Calculated properties

Task: estimate the r2SCAN+rVV10 for the defects, against the other code's G0W0 band edges result for MgPo (R-3m).
Answer: p-type doping limit above the G0W0 VBM 0.25 eV and n-type pinning energy below the G0W0 conduction band minimum -0.51 eV

Q: What does r2SCAN for the defects, against the other code's G0W0 band edges give for GeO6TeZn (P42nm)?
A: The p-type doping limit above the G0W0 VBM is 2.11 eV and the n-type pinning energy below the G0W0 conduction band minimum is -0.13 eV.

Task: estimate the r2SCAN for the defects, against the other code's G0W0 band edges result for B2Mg2O12TeZr2 (C2).
Answer: p-type doping limit above the G0W0 VBM 2.56 eV and n-type pinning energy below the G0W0 conduction band minimum 2.06 eV

Q: What does r2SCAN for the defects, against the other code's G0W0 band edges give for GaMg2N4Sb (Pmn21)?
A: The p-type doping limit above the G0W0 VBM is 1.77 eV and the n-type pinning energy below the G0W0 conduction band minimum is 0.38 eV.